Calculated properties

Task: estimate the r²SCAN+rVV10 result for a (010) slab of MnCrY₂O₆ in P2₁/c, monoclinic (5.6 Å thick film) (remark: not the ground state).
Answer: EA 3.5 eV